First-principles data

SnZrS$_{4}$ in C2/m by r²SCAN+D3(BJ) -> unit-cell edge length a 13.51 angstrom, b-axis lattice constant 3.660 angstrom, lattice constant c 12.76 angstrom
ordered GaTe$_{0.5}$Se$_{0.5}$ in C2/m by r²SCAN+D3(BJ) -> unit-cell edge length a 33.92 angstrom, b-axis lattice constant 3.924 angstrom, lattice constant c 6.762 angstrom, mass density 5.188 g/cm³, mean nearest-neighbor separation 2.488 angstrom, angle between the a and c axes of the conventional cell 100.2 deg